Calculated properties

r²SCAN+SOC predicts that the (1 1 0) facet of C4 Nb1 Ta2 Ti1 (#123) (11.0 Å thick) has a density of states within about 0.2 eV of the Fermi level of 0.389 states/eV per atom.
DFT (LDA) gives the (112̄0) facet of Au3 Sb2 (#166) (5.9 Å thick) a density of states within about 0.2 eV of the Fermi level of 0.499 states/eV per atom.
optB88-vdW gives a (001) film of Cu3Sn (about 10 Å thick, with In for the outermost Sn) a density of states within about 0.2 eV of the Fermi level of 0.319 states/eV per atom.
DFT-PBEsol predicts that the (10-11) surface of AgCu8 (R-3) (7.6 Å film) has a density of states within about 0.2 eV of the Fermi level of 0.336 states/eV per atom.